MgZnO2 (Pmc21) with 6.25% of the Mg sites occupied by Sb (1.3×10²¹ cm⁻³), ordered alloy, periodic array of neutral dopants, at the undoped r2SCAN lattice, site symmetry m, no spin-orbit coupling by r2SCAN (remark: the same calculation in HSE06 missed its lab check; another form is close in energy, and other methods may prefer it; the Fermi level is uncertain) -> EF relative to the VB edge 3.688 eV, doping-induced increase in optical bandgap 1.043 eV